DFT (r2SCAN) run on (Ca, Sn)-codoped GaN in the rocksalt structure (4.17% and 4.17% of cation sites, respectively), fully relaxed, single Ga44Ca2Sn2N48 SQS (remark: the same calculation in r2SCAN+rVV10 missed its lab check) finished: energy above the wurtzite phase = 836.8 meV per formula unit
LAK on r2SCAN geometries run on GaAlAs2 (P-4m2) at a substitutional Zn doping level of 1.4×10²¹/cm³ (12.5% of Ga positions), periodically doped ordered alloy, neutral impurities, r2SCAN cell parameters from before doping, excluding SOC (remark: the same calculation in HSE06 missed its lab check) finished: blue shift of the absorption edge = 0.327 eV, hole Drude effective mass = 0.533 m_e, ħω_p = 1.88 eV
r2SCAN+rVV10 run on bare TiN(100), band of the N-Hf stretch of Hf bonded to three Cl and N (mixed with the Ti-N stretch of N bonded to Hf and five Ti; one mode per cell) at the reacting site after the step HfCl4 → HfCl3* + Cl*, cell area 1.2 nm² (remark: not checked against measurements; the product may have lower forms) finished: integrated IR absorption intensity per cell, polarised along the surface normal = 0.2 km/mol
DFT (r2SCAN) run on amorphous In-Zn oxide (In:Zn = 1:2), In atom (bonded to 5 O at 2.03 to 2.28 Å), defect-free, quenched sample 4 (remark: such values missed their lab check, which had only other elements; a learned potential made the glass) finished: indium-115 quadrupolar coupling C_Q = 124 MHz, electric field gradient asymmetry parameter = 0.68
harmonic transition-state theory on RPBE//rev-vdW-DF2 run on Ru(CO)5* → Ru(CO)4* + CO* on Ru(0001) precovered with 10.1 H atoms/nm², surface cell area 1.59 nm² (remark: a ligand is bound by another atom than usual; an adsorbed state may be short-lived; it may split as it lands; the search may have missed a lower arrangement of the layer; may be too fast, as any rise to the separated fragments isn't counted) finished: log10(kf/s⁻¹) at 200 °C = 13.0, log10(kf/s⁻¹) at 300 °C = 13.1, log10(kf/s⁻¹) at 400 °C = 13.1
hybrid DFT (HSE06) run on amorphous 2:1:1 indium-gallium-zinc oxide, O vacancy with one H 3.2 Å away (charge 0; as H on metal; the missing O was bonded to 2 Ga and 1 Zn; the metals nearest to the vacant site are Ga at 1.8 Å, In at 1.9 Å, Zn at 1.9 Å, Ga at 3.2 Å and Ga at 3.3 Å) (remark: not checked against measurements; a learned potential made the glass) finished: energy relative to the average of the states with one more and one fewer electron (positive means this form is never stable) = 2.28 eV
DFT (r2SCAN) run on silicon, complex formed by a Pt substitutional and a Sb substitutional, μ_tot(q = +1) = 0 μB, μ_tot(q = 0) = 1 μB (remark: the carrier changes its orbital on the way; from an extrapolated curve; such barriers missed their lab check, and real ones can be far lower) finished: classical e⁻ capture barrier (CCD curve crossing, q_initial = +1) = 0.19 eV
a mean-field microkinetic model on rev-vdW-DF2 (worse than guessing on published processes) run on thermal (plasma-free) ALD of Ir on Ir(100), Ir(acac)(CO)2 + B2H6 chemistry, doses: 10 Pa for 2 s then 100 Pa for 10 s, with 5 s purges, acac: acetylacetonate (remark: this model missed its lab check; the model has no sink for the precursor's carbon, so any that stays limits growth; saturation is unsure, as dense layers rebuild the surface; no growth of Ir, with solid B favoured; that may be false, as this functional puts deposition too far uphill) finished: net Ir deposition per ALD cycle at 200 °C = 0.00 atoms/nm², net Ir deposition per ALD cycle at 300 °C = 0.00 atoms/nm², net Ir deposition per ALD cycle at 400 °C = 0.00 atoms/nm²
LAK on r2SCAN geometries run on amorphous 2:1:3 indium-gallium-zinc oxide, Zn atom (neighbours O at 1.94, 1.98 and 2.01 Å; H at 1.67 Å; nearest metal Zn at 2.79 Å; 1.67 Å from the defect) at an O vacancy holding one H (charge +1; as H on metal; the missing O was bonded to 1 In and 2 Zn; nearest metals Zn at 1.8 Å, In at 2.0 Å, Zn at 2.6 Å, Zn at 3.4 Å and Zn at 3.4 Å) (remark: such values missed their lab check; a learned potential made the glass) finished: QCC C_Q for Zn-67 = 25.1 MHz, electric field gradient asymmetry parameter = 0.15
r2SCAN+rVV10 on r2SCAN geometries run on excess Rh atom in non-crystalline Hf2Si2O5N2, -1 charge state, Fermi level at the middle of the gap, averaged over supercells using the most stable site in each (remark: not checked against measurements; a learned potential made the glass) finished: solution energy referenced to bulk Rh = 2.17 eV, E_sol (ref. free Rh atom) = -3.61 eV
PBEsol on HSE06 geometries run on wurtzite AlN (P63mc), Zr on Al's site next to a vacancy of N, charge +1, spin 1/2, about Cs symmetry, nucleus: Al with 4 N at 1.87 to 1.89 Å, 3.18 Å from the atom with the most spin, mean of 2 alike (remark: the isotropic part lacks core polarization) finished: isotropic hyperfine parameter a for ²⁷Al = 6.41 MHz, axial part b of the aluminum-27 hyperfine interaction (A∥ = A_iso + 2b) = 0.68 MHz
r2SCAN+rVV10//rev-vdW-DF2 run on reaction Sc(acac)3* → Sc(CH3C(O)CHC(CH2)O)(acac)2* + H* on Al/Sc-terminated Al3Sc(111) precovered with 6.9 H per nm², 2.03 nm² cell, acac: acetylacetonate (remark: the same calculation in rev-vdW-DF2 missed its lab check on clean surfaces' barriers; the search may have missed a lower arrangement of the layer) finished: activation energy from the adsorbed reactant = 1.00 eV, ΔΔE_TS (covered − clean, each vs. gas phase) = 1.11 eV
hybrid DFT (HSE06) run on baddeleyite-type hafnium dioxide, complex formed by a Sn-for-Hf substitution and a Cu interstitial defect, charge 0, spin 1/2, about C1 symmetry, nucleus: O with 2 Hf at 2.02 to 2.10 Å and 1 Sn at 2.15 Å, 2.15 Å from the atom with the most spin (remark: this charge is never the stable one) finished: ¹⁷O hyperfine coupling (Axx + Ayy + Azz)/3 = -84.7 MHz, anisotropic part b of the ¹⁷O hyperfine interaction (A∥ = a_iso + 2b) = -12.3 MHz, ¹⁷O CQ = 1.87 MHz, asymmetry parameter η = 0.67, N↑ − N↓ in the atom's Voronoi cell = 0.079 electrons, net s-electron spin within the atom's projector augmented-wave sphere = 0.010 electrons
DFT (r2SCAN) run on excess Ru atom in non-crystalline ZrSiO4, +1 charge state, Fermi level at the middle of the gap, averaged over supercells using the most stable site in each (remark: not checked against measurements; a learned potential made the glass) finished: solution energy referenced to bulk Ru = 2.54 eV, E_sol (ref. free Ru atom) = -3.73 eV
rev-vdW-DF2//r2SCAN+rVV10 run on β-Si3N4(0001) at surface densities of 6.0 F nm⁻² and 6.0 NH nm⁻², etch step (*N)2SiF2 + H2O(g) → (*N)SiF2(OH) + *NH (H2O breaking the Si-N back bond; once the site has reacted with 1 HF; the site also has a dative bond to *NH2), 1.50 nm² surface cell (remark: r2SCAN+rVV10 missed its lab check on barriers; a higher saddle may lie on the way; a lower path may exist) finished: barrier height ΔE‡ above the adsorbed pre-reaction complex = 1.10 eV, ΔE‡ measured from the separated reactants = 0.72 eV
r2SCAN+rVV10 run on buckled-dimer Si0.5Ge0.5(100)p(2×2) surface without adsorbates, C atom (in C6H18N3Sn; bonded to 3 H and N; one of 6 alike) of reacted Sn(NMe2)4 (split into C6H18N3Sn (on Ge and Si) and C2H6N (on Si)), adsorption density 0.82 nm⁻² (remark: one random arrangement of the alloy; other products may be lower) finished: minimum C–H bond length = 1.09 Å, largest bonded C–H distance = 1.11 Å, bonded C–N distance = 1.44 Å, vertical distance above the highest heavy atom of the adsorbate-free surface = 1.6 Å
harmonic transition-state theory on optB88-vdW//rev-vdW-DF2 run on the reaction Co(acac)2* → Co(CH3C(O)CHC(CH2)O)(acac)* + H* on Co/Si-terminated CoSi(100) precovered with 14.1 Si per nm², 1.56 nm² cell, acac: acetylacetonate (remark: the same calculation in rev-vdW-DF2 missed its lab check on clean surfaces' barriers; the surface itself rearranges; may be too fast, as any rise to the separated fragments isn't counted) finished: reactive sticking coefficient at 300 °C (log10) = 0.0
HSE06 on r2SCAN geometries run on amorphous 2:1:2 indium-gallium-zinc oxide, O atom (bonded to 1 Ga and 2 Zn; 3.02 Å from the defect) at an O vacancy (charge +2; the missing O was bonded to 2 In and 1 Ga; nearest metals Ga at 2.0 Å, In at 2.4 Å, In at 2.4 Å, Zn at 3.1 Å and Ga at 3.3 Å) (remark: such values missed their lab check; a learned potential made the glass) finished: ¹⁷O NMR quadrupolar coupling parameter C_Q = 1.70 MHz
r2SCAN+rVV10 with PBEsol's Born charges and ε∞ run on (Gd + F)-doped rutile TiO2 (16-f.u. cell, 1 Ti replaced with Gd, 1 O replaced with F), energetically preferred among the configurations studied, no residual stress, space group No. 8 (Cm), a ≤ b (ideal rutile host axes), monodomain at 0 K with strain held fixed (remark: this method missed its lab check; the rutile cell can't hold a distortion that may lower it; the cell is polar, so this may be a frozen ferroelectric's response; undoped rutile TiO2 comes out much too soft) finished: mean zero-frequency dielectric permittivity ε(0) = 147, εa(0) = 113, static dielectric tensor component εbb = 113, static εr along c = 216
DFT (r2SCAN) run on copper (Fm-3m), ordered alloy with manganese at a site fraction x = 1/16 on the copper sublattice, neutral Cu15Mn cell of space group Im-3m, uniaxial tension along [110], other stress components relaxed finished: transverse strain ε⊥ orthogonal to [001] and the load under an applied tensile strain of 8.1% = 2.1 %, transverse strain ε⊥ orthogonal to [001] and the load under an applied tensile strain of 8.8% = 2.4 %, transverse strain ε⊥ orthogonal to [001] and the load under an applied tensile strain of 10% = 3.2 %
RPBE on r2SCAN+rVV10 geometries run on shorted metal-ferroelectric-metal structure of Pca2_1 Hf0.5Zr0.5O2(001) with V-terminated VN(111) as top and bottom electrodes, 8 cation planes thick, ordered alloy, rock-salt VN strained to fit the film, abrupt single-domain model, polarization counted from cubic fluorite, polarized from bottom to top, with one O moved from the film's outermost layer into the electrode at the top interface, one per 79 Å², neutral cell (remark: the same calculation in r2SCAN+rVV10 missed its lab check; an electrode reconstructed; the vacancy moved or changed its form; the defect may be spread over several sites; includes a change in the film far from the defect) finished: energy with that O displaced into the electrode, relative to leaving it in place = 1.54 eV
r2SCAN+rVV10//rev-vdW-DF2 run on solid La2(OtBu)2(C5H5)4, molecular crystal, space group P21/c, 2 formula units per primitive cell, hypothetical packing copied from the Er analogue (remark: the same calculation in rev-vdW-DF2 missed its lab check on differences between like compounds; melting and decomposition are ignored; a very soft mode may overstate the entropy and pressure) finished: common logarithm of the equilibrium vapor pressure in Pa at 25 °C = -11.9, common logarithm of the equilibrium vapor pressure in Pa at 200 °C = -0.7, common logarithm of the equilibrium vapor pressure in Pa at 250 °C = 1.1, common logarithm of the equilibrium vapor pressure in Pa at 300 °C = 2.6, equilibrium sublimation temperature at p = 1 Torr = 556 K
DFT (r2SCAN) run on TiSi2 (Fddd), I trapped at a vacancy of Ti, I next to 4 Ti and 10 Si, one Si atom moved from its own site to a site of Ti finished: closest I-Ti contact = 2.66 Å, closest I-Si contact = 2.81 Å, distance from I to the nearest ideal Si lattice site (vacant) = 0.10 Å
r2SCAN+rVV10 on rev-vdW-DF2 geometries run on bare Nb(110) surface, ordered monolayer of the carboxylic acid C19H38O2 (R-COOH → RCOO* + ½ H2, R = octadecyl), surface density 4.34 molecules per nm², 1 in each cell (remark: this kind of calculation missed its lab check; such changes were mostly too negative; a carboxylate has bent over, and binds through its carbon too) finished: work function difference (coated minus uncoated) = -1.37 eV
r2SCAN-D4//ωB97X-D3(BJ) run on product complex of the gas-phase reaction MoO2(acac)2 + SiH(NH2)3 → MoH(O)2(acac) + Si(NH2)3(OC(CH3)(CHC(O)(CH3))), singlet; second reactant: a molecular model of a hydride on nitride; surface modeled: silicon nitride; acac: acetylacetonate (remark: not checked against measurements) finished: 298 K enthalpy referenced to the isolated reactants = -25.0 kJ/mol
LAK ΔSCF on r2SCAN geometries run on amorphous 1:1:2 indium-gallium-zinc oxide, O atom (neighbours Zn at 1.87 Å (which has 3 O), Zn at 2.06 Å (4 O), In at 2.23 Å (5 O), In at 2.30 Å (5 O); 3.11 Å from the defect) at an O vacancy (charge +2; the missing O was bonded to 2 In and 2 Zn; nearest metals Zn at 2.3 Å, In at 2.3 Å, In at 2.4 Å, Zn at 2.9 Å and Zn at 3.2 Å) (remark: not checked against measurements; a learned potential made the glass; includes a lasting rearrangement of the glass; without the cell's charged background, about 0.2 eV higher per unit of positive charge) finished: O 1s core-level shift (CLS) from the mean O binding energy in the pristine film = 0.45 eV
PBEsol ΔSCF on r2SCAN+rVV10 geometries run on bare zinc-blende ZnS(110), Cl atom (bonded to Hf, and to Zn of the surface; one of 2 alike) of intact adsorbed HfCl4, adsorption density 0.82 nm⁻² (remark: not checked against measurements) finished: Cl 2p3/2 binding energy minus that of Cl bonded to Hf in gaseous HfCl4 = -1.80 eV
DFT (r2SCAN) run on cadmium selenide (P6_3mc), B4 structure, tensile axis ∥ [2-1-10], uniaxial stress state finished: volumetric strain at a tensile strain of 1% = 0.3 %, volumetric strain at a tensile strain of 2.5% = 0.6 %, volumetric strain at a tensile strain of 5% = 1.0 %, volumetric strain at a tensile strain of 7.5% = 1.1 %, volumetric strain at a tensile strain of 10% = 1.0 %, volumetric strain at a tensile strain of 12.5% = 0.6 %
hybrid DFT (HSE06) run on gallium(III) arsenide, Ga-vacancy-assisted migration of Ga-site Sc, path: the lowest for long-range travel, charge -3 finished: migration energy = 2.06 eV
PBEsol on r2SCAN geometries run on tungsten mononitride (Pm-3m), Ga-for-W substitution (remark: not checked against measurements) finished: dissolution energy of Ga with elemental bulk Ga and W as reference states = 2.73 eV
PBEsol ΔSCF on r2SCAN+rVV10 geometries run on ZnO(10-10) (wurtzite, clean surface), surface Zn atom (bonded to 3 O, and to Cl of the adsorbate; 0.1 Å below the adsorbate-free surface's top heavy atom) beside the adsorbed product of the step TiCl3* → TiCl2* + Cl* (earlier: TiCl4 dissociates at its bond to Cl), adsorption density 0.75 nm⁻² (remark: its lab check passed, but had no case like this; its calibration, in a metal, may not carry over; the product may have lower forms) finished: Zn 2p3/2 binding energy (referenced to the vacuum level of the adsorbate-free surface, calibrated to one measured line) = 1026.94 eV
rev-vdW-DF2 run on solid Ru(C10H16)(cod) (C10H16 has SMILES C=C[CH-]CCC(C)=C([CH2-])C), crystalline molecular solid, Pbca phase, Z = 8 per primitive cell finished: d_avg(Ru–C) = 2.233 Å, shortest non-bonded C...H distance between molecules = 2.69 Å, closest intermolecular H···H contact = 2.15 Å, closest intermolecular C···C contact = 3.51 Å